compound, symmetry, system, functional, remark, maximum zone-center phonon frequency (no LO-TO splitting) [1/cm]
In4GaAsSb4, Imm2, -, GGA-PBEsol, without LO-TO splitting, 205
Mn₃FeNi₂ intermetallic, "P4/mmm, #123", (110) in-plane biaxial strain of +3%, r2SCAN meta-GGA, without LO-TO splitting, 290
Ni₄NbV₃ intermetallic, "I4/mmm, #139", -, r2SCAN meta-GGA, without LO-TO splitting, 333
CsCl-type MnPd, -, strained +5.4% in shear between [110] and [001], HSE03, not the ground state; without LO-TO splitting, 218
ZrRhAu2, P4/mmm, -, PET-OMat-S (machine-learned potential), without LO-TO splitting, 175
indium gallium yttrium arsenide InGaY₄As₆, "Cm, #8", -, MACE-MPA-0 (machine-learned potential), without LO-TO splitting, 199
AgZr₃ intermetallic, "I4/mmm, #139", constrained to the MgZr₃ lattice, PET-MAD-S 1.6 (machine-learned potential), without LO-TO splitting, 179
Ga₂Al₃As₂Sb₃, "R3m, #160", at p = 1.5 GPa, GGA-PBEsol, without LO-TO splitting, 346